Q: What does r²SCAN+rVV10 give for Cd6Zn(SH)S6Cl (#31)?
A: The energy of formation is -0.79 eV per atom.

Q: What does G0W0@r²SCAN give for BeSiN2 (#29)?
A: The calculated least direct gap by G0W0 with spin-orbit coupling is 8.03 eV and the calculated excess of the least direct gap over the band gap by G0W0 with spin-orbit coupling is 0.37 eV.

Task: estimate the HSE06 hybrid DFT result for Fe8SnSe18 (#58).
Answer: calculated least direct gap 0.54 eV

Task: estimate the G0W0 with spin-orbit coupling result for CsMgBi (#194).
Answer: calculated band gap 0.48 eV